First-principles data

| Compound | Symmetry | Case | Functional | Remark | Result | observed |
|---|---|---|---|---|---|---|
| ordered Zr₀.₅Ti₀.₅SiGe | P2 | - | MS2 | - | electronic DOS in a window of about ±0.4 eV centered on the Fermi energy 0.345 states/eV per atom | - |
| Al₃S₄ | I4₁/amd | - | PBE | - | electronic DOS in a window of about ±0.4 eV centered on the Fermi energy 0.230 states/eV per atom | - |
| Cu₂H₂Th | P6/mmm | neutral missing H atom, 30-atom cell, chemical potentials of the pure elements | PBEsol | - | formation energy E_f 0.54 eV | - |
| CdMgO₃Zn(11-20) surface | P3m1 | 6.7-Å-thick slab | vdW-DF-C09 | doubtful: it includes the strain energy of another functional's geometry | γ_surf 1.26 J/m^2 | - |
| AlInO₃(1 0 0) surface | C2/m | 12.8-Å-thick slab | PBE | - | electron affinity 4.25 eV | - |
| MgHg3ZnTe5 | Imm2 | (100) surface, 4.5 Å film | PBEsol | - | ionization potential 5.21 eV | - |
| Sb₂Se₃ | Pnma | freestanding sheet, 1 monolayer | PBEsol+D3(BJ) | - | calculated minimum direct band gap 0.893 eV | bulk Sb2Se3 (orthorhombic, Pnma): smallest direct gap = 1.17 eV (298 K) |
| B₂CoFe₃(1 1 0) surface | Fmm2 | 3.6-Å-thick slab | r2SCAN | - | work function 4.15 eV | - |
| Cs2NiO2 | I4/mmm | - | PET-OMat-S (machine-learned potential) | - | atomic volume 27.2 A^3/atom | - |
| ordered In₀.₂Ga₀.₄Al₀.₄Sb | Cm | neutral missing Sb atom (next to 1 Al and 3 In), calculated in a cell of 30 atoms | r2SCAN | - | calculated energy of the lowest unoccupied state relative to the highest occupied state 0.000 eV | - |
| cristobalite-type GeO₂ | P4₁2₁2 | N at the O position, 1 out of 16 | PBEsol | - | substitution energy E_sub 4.70 eV | - |
| Ba2OI2 | Ibam | - | SevenNet-l3i5+D3(BJ) (machine-learned potential) | - | VRH shear modulus G 7.46 GPa; aggregate Young's modulus Y (VRH) 20.33 GPa; isotropic Poisson ratio (VRH) 0.363 | - |
| ordered W₀.₅Mo₀.₅STe | P3m1 | neutral missing W atom, 24-atom cell, chemical potentials of the pure elements | PBE+D3(BJ) | - | formation energy E_f 3.45 eV | - |
| ordered Ge₀.₅Si₀.₅O₂(1 1 0) surface | C222₁ | 5.0-Å-thick slab | PBEsol | - | electron affinity 4.30 eV | - |
| corundum-type In₂O₃(0001) surface | - | 9.7-Å-thick slab | PBE+D3(BJ) | - | ionization potential 6.50 eV | In2O3 (Ia-3): ionisation energy = 8.15 eV |
| Cs₂GeI₆Pb | Fm-3m | - | PET-OMat-S (machine-learned potential) | - | E_form -1.04 eV atom⁻¹ | - |